Pb$_2$ZrTiO$_6$(110) [perovskite (100)] covered by InP(100) by r2SCAN+rVV10 with HSE06 band edges -> valence band step from Pb$_2$ZrTiO$_6$ to InP 1.30 eV, conduction band step from Pb$_2$ZrTiO$_6$ to InP -0.43 eV
Pa-3 PtAs2(110) on Pm-3m RbGeI3(110) by r2SCAN+rVV10 with HSE06 band edges -> valence band step from RbGeI$_3$ to PtAs$_2$ -1.21 eV
Ta$_2$O$_5$(100) covered by ZnAs(001) by r2SCAN+rVV10 with HSE06 band edges -> valence band step from Ta$_2$O$_5$ to ZnAs 4.21 eV, conduction band step from Ta$_2$O$_5$ to ZnAs 0.45 eV
P-4m2 AlGaAs2(001) [zincblende (100)] on I-42d ZnSnAs2(100), fit 4 by HSE06 (remark: not checked against measurements) -> valence band step from ZnSnAs$_2$ to AlGaAs$_2$ -0.38 eV, conduction band step from ZnSnAs$_2$ to AlGaAs$_2$ 0.72 eV
hexagonal BaNiO3(11-20) on a cubic CsHgF3(110) substrate by r2SCAN+rVV10 with HSE06 band edges (remark: this method missed its lab check) -> valence band step from CsHgF$_3$ to BaNiO$_3$ 0.15 eV
PtAs$_2$(100) covered by CaNb$_2$O$_4$(100) by r2SCAN+rVV10 with HSE06 band edges -> valence band step from PtAs$_2$ to CaNb$_2$O$_4$ 0.03 eV
AlInAs$_2$(001) [zincblende (100)] covered by MgGeAs$_2$(001) by r2SCAN+rVV10 with HSE06 band edges (remark: not checked against measurements) -> valence band step from AlInAs$_2$ to MgGeAs$_2$ 0.00 eV, conduction band step from AlInAs$_2$ to MgGeAs$_2$ 0.12 eV
GeSb$_2$Te$_4$(0001) covered by SnSb$_2$Te$_4$(0001) by r2SCAN+rVV10 with HSE06 band edges (remark: this method missed its lab check) -> valence band step from GeSb$_2$Te$_4$ to SnSb$_2$Te$_4$ -0.10 eV, conduction band step from GeSb$_2$Te$_4$ to SnSb$_2$Te$_4$ -0.03 eV
Si$_2$CN$_4$(100) covered by ZnAs(100) by r2SCAN+rVV10 with HSE06 band edges -> valence band step from Si$_2$CN$_4$ to ZnAs 2.43 eV, conduction band step from Si$_2$CN$_4$ to ZnAs -2.43 eV
ZnSnP$_2$(101) covered by CuAlSe$_2$(101), lattice match 2 by r2SCAN+rVV10 with dielectric-dependent hybrid r2SCAN band edges (remark: this method missed its lab check) -> valence band step from ZnSnP$_2$ to CuAlSe$_2$ -0.57 eV, conduction band step from ZnSnP$_2$ to CuAlSe$_2$ 0.21 eV
Pm-3m PbTiO3(110) on F-43m BeS(110) by r2SCAN+rVV10 with HSE06 band edges -> valence band step from BeS to PbTiO$_3$ -0.60 eV, conduction band step from BeS to PbTiO$_3$ -1.99 eV
hexagonal BN(0001) covered by SiO$_2$(101) (I-42d) by r2SCAN+rVV10 with HSE06 band edges -> valence band step from BN to SiO$_2$ -3.41 eV, conduction band step from BN to SiO$_2$ -1.08 eV